Calculated properties

With r2SCAN with half a core hole, we obtain for an O atom (of a hydroxyl; neighbours Ga at 1.86 Å (which has 5 O), In at 2.17 Å (6 O); H at 1.035 Å; 1.03 Å from the defect) at interstitial H (charge +1; as a hydroxyl; nearest metals Ga at 2.3 Å, Zn at 2.6 Å, In at 2.8 Å, In at 2.9 Å and In at 3.0 Å) in InGaZnO4 (amorphous) (remark: such values missed their lab check; a learned potential made the glass; includes a lasting rearrangement of the glass) an O K-edge XANES onset shift (same atom, with defect minus without) of 0.95 eV and a shift of the intensity-weighted mean energy of the O K-edge absorption vs. the same atom with the defect absent of 1.30 eV.